Simulation summary

crystal & theory & remark & energy of formation (E_form) [eV atom⁻¹] \\
\hline
a-SiSrMgOx (Si:Sr:Mg = 82:12:6) & r²SCAN & a learned potential made the glass & -2.971 \\
amorphous As16Te84 & r2SCAN+D3 & a learned potential made the glass & 0.115 \\
a-Si-Y-Al-O-N (cation ratio Si:Y:Al = 70:25:5, N/(N+O) = 0.26) & r²SCAN & a learned potential made the glass & -2.602 \\
a-Si0.73La0.14Al0.13Ox & r²SCAN & a learned potential made the glass & -3.059 \\
a-Si-Mg-Ti-O-N (cation ratio Si:Mg:Ti = 49:43:8, N/(N+O) = 0.23) & r²SCAN & a learned potential made the glass & -2.488 \\
a-Si-Sc-Ti-Ta-O-N (cation ratio Si:Sc:Ti:Ta = 72:15:7:6, N/(N+O) = 0.37) & r²SCAN & a learned potential made the glass & -2.262 \\
amorphous Si13Ga8Se50.6Te28.4 & r2SCAN+D3 & a learned potential made the glass & -0.215 \\
a-Ge–As–Se (9 at.% Ge, 48 at.% As and 43 at.% Se) & r2SCAN+D3 & a learned potential made the glass & -0.021 \\
a-As–Sb–Te–Se (28 at.% As, 8 at.% Sb, 28.8 at.% Te and 35.2 at.% Se) & r2SCAN+D3 & a learned potential made the glass & 0.009 \\
amorphous Sb21Ga11Se68 & r2SCAN+D3 & a learned potential made the glass & -0.237 \\
a-Mg0.57Si0.29Al0.14Ox & r²SCAN & a learned potential made the glass & -2.938 \\
amorphous As32Se68 & r2SCAN+D3 & a learned potential made the glass & -0.005 \\
a-Si-Ti-Y-O-N (cation ratio Si:Ti:Y = 84:10:6, N/(N+O) = 0.28) & r²SCAN & a learned potential made the glass & -2.371 \\
amorphous Ge30Sb13Se44.5S12.5 & r2SCAN+D3 & a learned potential made the glass & -0.175 \\
a-Ge–Se (21 at.% Ge and 79 at.% Se) & r2SCAN+D3 & a learned potential made the glass & -0.098 \\
a-Ge–Si–S (21 at.% Ge, 9 at.% Si and 70 at.% S) & r2SCAN+D3 & a learned potential made the glass & -0.350 \\